DFT results

rev-vdW-DF2//r2SCAN+rVV10 predicts that the reaction [C5H7O2]* + MoCl5 → Cl* + [C5H7O2]MoCl4* at a full inhibitor layer of acetylacetone (enol) (bound by Hacac → C5H7O2* + ½ H2; 2.5 per nm²) on Ru(0001) (clean surface) (cell footprint 1.57 nm²) (remark: not checked against measurements) has a reaction energy with the products still adsorbed, referenced to the separated reactants of -2.09 eV.
rev-vdW-DF2 predicts that the reaction MoH2(EtCp)2* → MoH2(EtCp)* + (EtCp)* on Mo(110) (remark: this method puts whole depositions too far uphill) has a reaction energy at infinite separation of the adsorbed species of -0.38 eV.